First-principles data

ClCu3I2 (space group Imm2) / PBEsol (remark: without LO-TO splitting) / highest Γ-point phonon frequency 228 cm⁻¹